| Compound | Symmetry | Theory | Remark | Result |
|---|---|---|---|---|
| MoAl3 | C2/m | RPBE//rev-vdW-DF2 | not checked against measurements | harmonic formation free energy at 200 °C -0.276 eV per atom; harmonic formation free energy at 300 °C -0.270 eV per atom; harmonic formation free energy at 400 °C -0.264 eV per atom |
| rock salt ZrC | Fm-3m, No. 225 | optB88-vdW//rev-vdW-DF2 | not checked against measurements | harmonic formation free energy at 200 °C -0.970 eV per atom; harmonic formation free energy at 300 °C -0.966 eV per atom; harmonic formation free energy at 400 °C -0.962 eV per atom |
| Sc5Cl8 | C2/m | RPBE//rev-vdW-DF2 | not checked against measurements; has imaginary modes; open d shells are described poorly without a U | harmonic formation free energy at 200 °C relative to solid Sc and gaseous Cl2 at 1 bar -1.455 eV per atom; harmonic formation free energy at 300 °C relative to solid Sc and gaseous Cl2 at 1 bar -1.406 eV per atom; harmonic formation free energy at 400 °C relative to solid Sc and gaseous Cl2 at 1 bar -1.358 eV per atom |
| I3 O1 W1 | Pnnm, No. 58 | r²SCAN+rVV10//rev-vdW-DF2 | not checked against measurements; open d shells are described poorly without a U | ΔGf at 200 °C (harmonic phonons) relative to solid W, O2(g) at 1 bar and I2(g) at 1 bar -0.677 eV per atom; ΔGf at 300 °C (harmonic phonons) relative to solid W, O2(g) at 1 bar and I2(g) at 1 bar -0.612 eV per atom; ΔGf at 400 °C (harmonic phonons) relative to solid W, O2(g) at 1 bar and I2(g) at 1 bar -0.548 eV per atom |
| Hf1 I3 | P63/mcm, No. 193 | r²SCAN+rVV10//rev-vdW-DF2 | not checked against measurements; has imaginary modes | harmonic formation free energy at 200 °C relative to solid Hf and gaseous I2 at 1 bar -1.003 eV per atom; harmonic formation free energy at 300 °C relative to solid Hf and gaseous I2 at 1 bar -0.945 eV per atom; harmonic formation free energy at 400 °C relative to solid Hf and gaseous I2 at 1 bar -0.888 eV per atom |
| Fe2P-type Pd2Si | - | optB88-vdW//rev-vdW-DF2 | not checked against measurements; counts from a falsely ferromagnetic state of an element | harmonic formation free energy at 200 °C -0.623 eV per atom; harmonic formation free energy at 300 °C -0.626 eV per atom; harmonic formation free energy at 400 °C -0.630 eV per atom |
| epsilon-TaN | P-62m, No. 189 | rev-vdW-DF2 | not checked against measurements | harmonic formation free energy at 200 °C relative to solid Ta and gaseous N2 at 1 bar -1.065 eV per atom; harmonic formation free energy at 300 °C relative to solid Ta and gaseous N2 at 1 bar -1.014 eV per atom; harmonic formation free energy at 400 °C relative to solid Ta and gaseous N2 at 1 bar -0.963 eV per atom |
| Cu1 P2 | P21/c, No. 14 | optB88-vdW//rev-vdW-DF2 | not checked against measurements | formation free energy at 200 °C with harmonic phonons, referenced to solid Cu and black phosphorus -0.122 eV per atom; formation free energy at 300 °C with harmonic phonons, referenced to solid Cu and black phosphorus -0.121 eV per atom; formation free energy at 400 °C with harmonic phonons, referenced to solid Cu and black phosphorus -0.121 eV per atom |
| fluorite-type CoSi2 | Fm-3m, No. 225 | optB88-vdW//rev-vdW-DF2 | not checked against measurements | harmonic formation free energy at 200 °C -0.357 eV per atom; harmonic formation free energy at 300 °C -0.356 eV per atom; harmonic formation free energy at 400 °C -0.355 eV per atom |
| Magnéli phase Ti6O11 | - | RPBE//rev-vdW-DF2 | not checked against measurements; has imaginary modes; its phonons are doubtful; open d shells are described poorly without a U; a lower electronic state may exist | harmonic formation free energy at 200 °C relative to solid Ti and gaseous O2 at 1 bar -2.503 eV per atom; harmonic formation free energy at 300 °C relative to solid Ti and gaseous O2 at 1 bar -2.444 eV per atom; harmonic formation free energy at 400 °C relative to solid Ti and gaseous O2 at 1 bar -2.385 eV per atom |
| C15 ScAl2 | - | optB88-vdW//rev-vdW-DF2 | not checked against measurements | harmonic formation free energy at 200 °C -0.483 eV per atom; harmonic formation free energy at 300 °C -0.478 eV per atom; harmonic formation free energy at 400 °C -0.473 eV per atom |
| F2 Ti1 | Fm-3m, No. 225 | optB88-vdW//rev-vdW-DF2 | not checked against measurements; open d shells are described poorly without a U | harmonic formation free energy at 200 °C relative to solid Ti and gaseous F2 at 1 bar -2.694 eV per atom; harmonic formation free energy at 300 °C relative to solid Ti and gaseous F2 at 1 bar -2.638 eV per atom; harmonic formation free energy at 400 °C relative to solid Ti and gaseous F2 at 1 bar -2.582 eV per atom |
| Sc1 Zn12 | I4/mmm, No. 139 | rev-vdW-DF2 | not checked against measurements | harmonic formation free energy at 200 °C -0.124 eV per atom; harmonic formation free energy at 300 °C -0.122 eV per atom; harmonic formation free energy at 400 °C -0.120 eV per atom |
| rutile ZnF2 | P42/mnm | optB88-vdW//rev-vdW-DF2 | not checked against measurements | harmonic formation free energy at 200 °C relative to solid Zn and gaseous F2 at 1 bar -2.195 eV per atom; harmonic formation free energy at 300 °C relative to solid Zn and gaseous F2 at 1 bar -2.140 eV per atom; harmonic formation free energy at 400 °C relative to solid Zn and gaseous F2 at 1 bar -2.086 eV per atom |
| γ2-CoZn13 | - | rev-vdW-DF2 | not checked against measurements | harmonic formation free energy at 200 °C -0.044 eV per atom; harmonic formation free energy at 300 °C -0.042 eV per atom; harmonic formation free energy at 400 °C -0.040 eV per atom |
| N5 Ta4 | I4/m, No. 87 | RPBE//rev-vdW-DF2 | not checked against measurements | harmonic formation free energy at 200 °C relative to solid Ta and gaseous N2 at 1 bar -0.644 eV per atom; harmonic formation free energy at 300 °C relative to solid Ta and gaseous N2 at 1 bar -0.592 eV per atom; harmonic formation free energy at 400 °C relative to solid Ta and gaseous N2 at 1 bar -0.541 eV per atom |
| rock salt ScN | - | RPBE//rev-vdW-DF2 | not checked against measurements | harmonic formation free energy at 200 °C relative to solid Sc and gaseous N2 at 1 bar -1.475 eV per atom; harmonic formation free energy at 300 °C relative to solid Sc and gaseous N2 at 1 bar -1.425 eV per atom; harmonic formation free energy at 400 °C relative to solid Sc and gaseous N2 at 1 bar -1.375 eV per atom |
| MnP-type IrSi | Pnma | r²SCAN+rVV10//rev-vdW-DF2 | not checked against measurements; has imaginary modes | harmonic formation free energy at 200 °C -0.732 eV per atom; harmonic formation free energy at 300 °C -0.734 eV per atom; harmonic formation free energy at 400 °C -0.736 eV per atom |
| cubic RuO4 | - | r²SCAN+rVV10//rev-vdW-DF2 | not checked against measurements | harmonic formation free energy at 200 °C relative to solid Ru and gaseous O2 at 1 bar -0.362 eV per atom; harmonic formation free energy at 300 °C relative to solid Ru and gaseous O2 at 1 bar -0.301 eV per atom; harmonic formation free energy at 400 °C relative to solid Ru and gaseous O2 at 1 bar -0.241 eV per atom |
| MoSi2-type Ti2Zn | - | RPBE//rev-vdW-DF2 | not checked against measurements | harmonic formation free energy at 200 °C -0.141 eV per atom; harmonic formation free energy at 300 °C -0.139 eV per atom; harmonic formation free energy at 400 °C -0.136 eV per atom |
| N6 Ta5 | P63/mcm, No. 193 | rev-vdW-DF2 | not checked against measurements | harmonic formation free energy at 200 °C relative to solid Ta and gaseous N2 at 1 bar -1.020 eV per atom; harmonic formation free energy at 300 °C relative to solid Ta and gaseous N2 at 1 bar -0.967 eV per atom; harmonic formation free energy at 400 °C relative to solid Ta and gaseous N2 at 1 bar -0.915 eV per atom |
| A15 Mo3Al | Pm-3n, No. 223 | RPBE//rev-vdW-DF2 | not checked against measurements | harmonic formation free energy at 200 °C -0.217 eV per atom; harmonic formation free energy at 300 °C -0.214 eV per atom; harmonic formation free energy at 400 °C -0.210 eV per atom |
| C3 Sc4 | I-43d, No. 220 | optB88-vdW//rev-vdW-DF2 | not checked against measurements | harmonic formation free energy at 200 °C -0.657 eV per atom; harmonic formation free energy at 300 °C -0.655 eV per atom; harmonic formation free energy at 400 °C -0.654 eV per atom |
| PdBr2 | C2/c | optB88-vdW//rev-vdW-DF2 | not checked against measurements; counts from a falsely ferromagnetic state of an element; has imaginary modes | harmonic formation free energy at 200 °C relative to solid Pd and gaseous Br2 at 1 bar -0.294 eV per atom; harmonic formation free energy at 300 °C relative to solid Pd and gaseous Br2 at 1 bar -0.244 eV per atom; harmonic formation free energy at 400 °C relative to solid Pd and gaseous Br2 at 1 bar -0.194 eV per atom |
| MoP4 | C2/c | optB88-vdW//rev-vdW-DF2 | not checked against measurements | formation free energy at 200 °C with harmonic phonons, referenced to solid Mo and black phosphorus -0.315 eV per atom; formation free energy at 300 °C with harmonic phonons, referenced to solid Mo and black phosphorus -0.310 eV per atom; formation free energy at 400 °C with harmonic phonons, referenced to solid Mo and black phosphorus -0.304 eV per atom |
| zinc blende CuBr | - | rev-vdW-DF2 | not checked against measurements | harmonic formation free energy at 200 °C relative to solid Cu and gaseous Br2 at 1 bar -0.232 eV per atom; harmonic formation free energy at 300 °C relative to solid Cu and gaseous Br2 at 1 bar -0.202 eV per atom; harmonic formation free energy at 400 °C relative to solid Cu and gaseous Br2 at 1 bar -0.173 eV per atom |
| tetragonal rutile VO2 | - | r²SCAN+rVV10//rev-vdW-DF2 | not checked against measurements; has imaginary modes; open d shells are described poorly without a U | harmonic formation free energy at 200 °C relative to solid V and gaseous O2 at 1 bar -2.402 eV per atom; harmonic formation free energy at 300 °C relative to solid V and gaseous O2 at 1 bar -2.345 eV per atom; harmonic formation free energy at 400 °C relative to solid V and gaseous O2 at 1 bar -2.288 eV per atom |
| NbO2 | I41/a | rev-vdW-DF2 | not checked against measurements | harmonic formation free energy at 200 °C relative to solid Nb and gaseous O2 at 1 bar -2.392 eV per atom; harmonic formation free energy at 300 °C relative to solid Nb and gaseous O2 at 1 bar -2.330 eV per atom; harmonic formation free energy at 400 °C relative to solid Nb and gaseous O2 at 1 bar -2.268 eV per atom |
| TaI5 | Pnma | optB88-vdW//rev-vdW-DF2 | not checked against measurements | harmonic formation free energy at 200 °C relative to solid Ta and gaseous I2 at 1 bar -0.529 eV per atom; harmonic formation free energy at 300 °C relative to solid Ta and gaseous I2 at 1 bar -0.466 eV per atom; harmonic formation free energy at 400 °C relative to solid Ta and gaseous I2 at 1 bar -0.404 eV per atom |
| Cu3Au-type Pt3Zn | - | r²SCAN+rVV10//rev-vdW-DF2 | not checked against measurements | harmonic formation free energy at 200 °C -0.355 eV per atom; harmonic formation free energy at 300 °C -0.354 eV per atom; harmonic formation free energy at 400 °C -0.353 eV per atom |
| H1 Ni2 | P-3m1, No. 164 | rev-vdW-DF2 | not checked against measurements | harmonic formation free energy at 200 °C relative to solid Ni and gaseous H2 at 1 bar 0.090 eV per atom; harmonic formation free energy at 300 °C relative to solid Ni and gaseous H2 at 1 bar 0.109 eV per atom; harmonic formation free energy at 400 °C relative to solid Ni and gaseous H2 at 1 bar 0.129 eV per atom |
| Al1 Pd2 | Pnma, No. 62 | optB88-vdW//rev-vdW-DF2 | not checked against measurements; counts from a falsely ferromagnetic state of an element | harmonic formation free energy at 200 °C -0.822 eV per atom; harmonic formation free energy at 300 °C -0.821 eV per atom; harmonic formation free energy at 400 °C -0.820 eV per atom |